Calculated properties

| Crystal | Case | Functional | Remark | Result |
|---|---|---|---|---|
| (110)-oriented germanium with hydrogen surface termination outside the reaction site | those unreacted Ge-H bonds that were held in place (8 per cell) around the step H2S(g) → SH* + H* (at two bonded surface atoms (bare Ge and bare Ge)), computational cell 1.4 nm² in area | finite-field PBEsol | not checked against measurements; the product may have lower forms; each bond is taken as a local mode | total IR int. of their str. modes (after step, out-of-plane E-field) 110 km/mol |
| MgO(111) covered with bridging OH at 13.1 per square nanometre | those unreacted O-H bonds that were held in place (8 per cell) around the step O-H* + SiMe3(NMe2) → O-SiMe3* + HNMe2, computational cell 0.9 nm² in area | finite-field PBEsol | not checked against measurements; each bond is taken as a local mode | summed IR stretch intensity (before the step, E ⊥ surface) 18 km/mol |
| aminated monoclinic HfO2(001), with 3.8 bridging NH2 and 3.8 bridging OH per nm² | those unreacted O-H bonds that were held in place (3 per cell) around the step N-H* + SiMe3(NMe2) → N-SiMe3* + HNMe2, 1.1 nm² cell | finite-field PBEsol | not checked against measurements; each bond is taken as a local mode | summed IR stretch intensity (before the step, E ⊥ surface) 3 km/mol |
| Si₀.₅Ge₀.₅(100), dimers OH-terminated on Si and H-terminated on Ge, alternating sides along the row | those unreacted O-H bonds that were held in place (1 per cell) around the step O-H* + HfCl4 → O-HfCl3* + HCl, computational cell 1.2 nm² in area | finite-field PBEsol | not checked against measurements; one random arrangement of the alloy; the product may have lower forms; each bond is taken as a local mode | total IR int. of their str. modes (after step, out-of-plane E-field) 16 km/mol |
| Si(100)-(2×1) with coadsorbed NH₂ and H (one pair per dimer, all NH₂ along one edge of the dimer row) | those unreacted Si-H bonds that were held in place (1 per cell) around the step N-H* + HfCl4 → N-HfCl3* + HCl, computational cell 1.2 nm² in area | finite-field PBEsol | not checked against measurements; the product may have lower forms; each bond is taken as a local mode | total IR int. of their str. modes (after step, out-of-plane E-field) 7 km/mol |
| (0001)-oriented β-Si₃N₄ with 6.0 NH₂ and 6.0 NH surface species per nm² | those unreacted N-H bonds that were held in place (16 per cell) around the step N-H* + Hf(NEtMe)4 → N-Hf(NEtMe)3* + HNEtMe, computational cell 1.5 nm² in area | finite-field PBEsol | not checked against measurements; each bond is taken as a local mode | summed IR stretch intensity (before the step, E ⊥ surface) 191 km/mol |
| amorphous SiO2 with 4.1 OH per nm² | those unreacted O-H bonds that were held in place (4 per cell) around the step O-H* + Si(nPr)Cl3 → O-Si(nPr)Cl2* + HCl, 1.5 nm² cell | finite-field PBEsol | not checked against measurements; one small patch, and a learned potential made the glass; the product may have lower forms; each bond is taken as a local mode | total IR int. of their str. modes (after step, out-of-plane E-field) 32 km/mol |